[DFT (LDA)] monoclinic Ca₂HgBr₆ (C2/m, no. 12), sheet, 2 layers thick: computed direct band gap = 2.150 eV